DFT results

formula	symmetry	theory	net magnetic moment [μB/atom]
Sc2CoRhGa4	Amm2	DFT (r2SCAN)	0.00